crystal & space group & case & method & remark & avg. 1NN radial relaxation around the defect (+ outward, − inward) [angstrom] & displacement d$_{max}$ of the most displaced host atom [angstrom] \\
\hline
W$_3$MoS$_8$ & Pmm2 & V$_{\mathrm{W}}^{0}$ (site 2 of 3), calculated in a cell of 24 atoms & PBE+D3(BJ) & - & 0.000 & 0.080 \\
CuZnO$_2$ & P3m1 & V$_{\mathrm{Cu}}^{0}$, calculated in a cell of 36 atoms & DFT-LDA & - & 0.418 & 1.057 \\
Ti2CuAl & Cmmm & neutral Ti-on-Al antisite, 32-atom cell & GGA-PBEsol & - & 0.006 & 0.035 \\
YSc$_4$N$_5$ & I4/mmm & V$_{\mathrm{N}}^{0}$ (next to 5 Sc and 1 Y), calculated in a cell of 50 atoms & r²SCAN & - & 0.093 & 0.109 \\
Sn3Ge4Si3 & Cm & neutral Si vacancy (next to 1 Ge and 3 Si), 30-atom cell & r²SCAN & - & -0.530 & 2.098 \\
Ti2OSSe & P-6m2 & neutral S vacancy (6-fold site), 30-atom cell & rev-vdW-DF2 & - & 0.053 & 0.091 \\
TiMoN2 & P3m1 & neutral N vacancy (site 2 of 4), 32-atom cell & GGA-PBE & - & 0.058 & 0.071 \\
Hf2Zr2CN3 & Imm2 & neutral Hf vacancy (next to 2 C and 4 N), 32-atom cell & GGA-PBEsol & - & 0.092 & 0.134 \\
YScAlN3 & P3m1 & neutral Sc vacancy, 24-atom cell & DFT-LDA & - & 0.122 & 0.150 \\
Sc$_3$Al$_2$N$_5$ & R-3m & V$_{\mathrm{Sc}}^{0}$ (site 2 of 2), calculated in a cell of 40 atoms & GGA-PBE & - & 0.096 & 0.107 \\
Cd$_4$S$_3$Se & Pmm2 & V$_{\mathrm{Se}}^{0}$, calculated in a cell of 32 atoms & r²SCAN & - & -0.240 & 0.727 \\
NbWMoSi6 & Fmm2 & neutral Si vacancy (next to 3 Mo, 1 Nb, 5 Si and 1 W), 27-atom cell & GGA-PBEsol & - & 0.003 & 0.116 \\
LaZnSbO & P4/nmm & V$_{\mathrm{Zn}}^{0}$, calculated in a cell of 32 atoms & r²SCAN & - & -0.109 & 0.148 \\
TlInN$_2$ & P3m1 & In$_{\mathrm{Tl}}^{0}$ (site 2 of 2), calculated in a cell of 32 atoms & GGA-PBEsol & - & -0.072 & 0.085 \\
CoNi$_2$S$_4$ & I4$_1$/amd & V$_{\mathrm{Ni}}^{0}$, calculated in a cell of 28 atoms & GGA-PBE & - & -0.015 & 0.097 \\
SnGeSi6O16 & C2 & neutral O vacancy (site 2 of 8), 24-atom cell & r²SCAN & - & -0.346 & 0.981 \\
Li$_2$Mg & Cmcm & Li$_{\mathrm{Mg}}^{0}$, calculated in a cell of 36 atoms & r²SCAN & - & 0.004 & 0.066 \\
NaMgVO$_4$ & Cmcm & v$_{\mathrm{V}}^{0}$, calculated in a cell of 28 atoms & GGA-PBEsol & doubtful: the cell, or its vacuum, may be too small for this result & 0.057 & 0.663 \\
Cu2Sb-type manganese aluminum germanide & - & V$_{\mathrm{Al}}^{0}$, calculated in a cell of 24 atoms & GGA-PBEsol & - & -0.048 & 0.124 \\
Mg2CoO4 & Fd-3m & neutral Mg vacancy, 28-atom cell & GGA-PBE & - & 0.140 & 0.164 \\
pyrite-type germanium dioxide & - & V$_{\mathrm{Ge}}^{0}$, calculated in a cell of 24 atoms & GGA-PBE & - & 0.158 & 0.170 \\
InAlPAs & P3m1 & In$_{\mathrm{P}}^{0}$ (next to 4 In), calculated in a cell of 36 atoms & r²SCAN & - & 0.180 & 0.294 \\
Pd2Si & Pnma & neutral Pd vacancy (4-fold site), 24-atom cell & r²SCAN & - & -0.076 & 0.255 \\
Sn$_3$Si$_7$ & Cm & V$_{\mathrm{Sn}}^{0}$ (site 1 of 3), calculated in a cell of 30 atoms & r²SCAN & - & -0.391 & 0.547 \\